Calculated properties

We ran r2SCAN-D4//rev-vdW-DF2 on the sublimation 1/2 Zn2(C7H12NS2)4(s) → ZnC14H24N2S4(g) (C7H12NS2 has SMILES CC1CCN(C(=S)[S-])CC1) (molecular crystal, space group P-1, Z = 1 in the primitive cell) (remark: the same calculation in rev-vdW-DF2 missed its lab check on differences between like compounds) and found that its static-lattice sublimation energy is 159.2 kJ mol⁻¹ and its subl. enthalpy (298 K, ΔE_static − 2RT approximation) is 154.3 kJ mol⁻¹.
We ran one-shot HSE06 on r2SCAN+rVV10 orbitals and geometries on a free-standing (101) film of 6 cation layers cut from rutile (P42/mnm) GeO2 (at -2% biaxial strain, bare) (remark: not checked against measurements; the k-mesh can miss a band edge) and found that its average ionization potential of the two surfaces is 8.83 eV, its Eea averaged over the two sides is 5.56 eV and its theoretical band gap (counting any surface states) is 3.28 eV.
When the gas-phase reaction Nb(NtBu)H3 → Nb(NtBu)H2 + H is calculated with CCSD(T)//PBE0-D3(BJ) (remark: not checked against measurements), the BDE_298 is 303.4 kJ mol⁻¹.
When the reaction Si-O + CH3OH → Si-OCH3 + H-O of one molecule with one Si-O bond in SiO2 in the amorphous state (one representative site, d(Si–O) = 1.61 Å, ∠Si–O–Si = 158°, attacked Si bound to 4 O, leaving O to 2 Si) is calculated with r2SCAN+rVV10 (remark: this method missed its lab check on reaction energies; a learned potential made the glass), the ΔrE relative to the infinitely separated molecule and glass, negative if exoergic is 0.41 eV.